| Compound | System | Functional | Remark | Reaction energy without zero-point or thermal corrections [eV] | Gibbs free energy of reaction at 200 °C and 1 bar partial pressure of each gas [eV] | Gibbs free energy of reaction at 300 °C and 1 bar partial pressure of each gas [eV] | Gibbs free energy of reaction at 400 °C and 1 bar partial pressure of each gas [eV] |
|---|---|---|---|---|---|---|---|
| WBr5(g) + 5/2 H2O(g) → W(s) + 5/4 O2(g) + 5 HBr(g) | - | optB88-vdW//rev-vdW-DF2 | this method missed its lab check, putting depositions too far uphill | 7.26 | 5.06 | 4.71 | 4.36 |
| reaction Ir(EtCp)(cod)(g) + 30 HCOOH(g) → Ir(s) + 45 CO(g) + 51/2 H2(g) + 15 H2O(g) | cod: 1,5-cyclooctadiene | optB88-vdW//rev-vdW-DF2 | this method missed its lab check, putting depositions too far uphill | 45.88 | 0.99 | -6.75 | -14.50 |
| reaction Ru(chd)(CO)3(g) + 3 H2O(g) → Ru(s) + C6H6(g) + 3 CO2(g) + 4 H2(g) | chd: 1,3-cyclohexadiene | r2SCAN+rVV10//rev-vdW-DF2 | this method missed its lab check, putting depositions too far uphill | 0.66 | -2.15 | -2.59 | -3.03 |
| Pt(s) formation from Pt(PF3)4(g) and 4 O3(g) with 4 POF3(g) and 4 O2(g) as by-products | - | rev-vdW-DF2 | this method missed its lab check, putting depositions too far uphill | -14.67 | -16.55 | -16.95 | -17.32 |
| reaction CoCp2(g) + 20 H2O(g) → Co(s) + 10 CO2(g) + 25 H2(g) | - | r2SCAN+rVV10//rev-vdW-DF2 | this method missed its lab check, putting depositions too far uphill | 9.45 | -1.70 | -3.13 | -4.63 |
| the reaction NiCp2(g) + SiH3CH3(g) → NiSi(s) + 5/3 CpH(g) + 2/3 CH2CHCCH(g) + 5/3 H2(g) | - | r2SCAN+rVV10//rev-vdW-DF2 | this method missed its lab check, putting depositions too far uphill | 0.89 | -0.52 | -0.79 | -1.05 |
| reaction Mo((CH3)3CN)2(N(CH3)2)2(g) + 4 SiH3Cl(g) → MoSi2(s) + (CH3)3CNH2(g) + CH3C(CH2)CH3(g) + 2 CH3NCH2(g) + 2 SiCl2(g) + 13/2 H2(g) + 1/2 N2(g) | - | r2SCAN+rVV10//rev-vdW-DF2 | this method missed its lab check, putting depositions too far uphill | 4.10 | -1.57 | -2.61 | -3.66 |
| the reaction Ni(acac)2(g) + SiH(CH3)3(g) → Ni(s) + SiH3OC(CH3)(CHC(CH3)(O))(g) + 7/2 C2H4(g) + CO2(g) | acac: acetylacetonate | RPBE//rev-vdW-DF2 | this method missed its lab check, putting depositions too far uphill | 2.88 | -0.03 | -0.56 | -1.09 |